Simulation summary

1. NbTe₈Zr [P4/mcc, no. 124], (110) facet: r2SCAN+rVV10 γ_surf 0.36 J/m²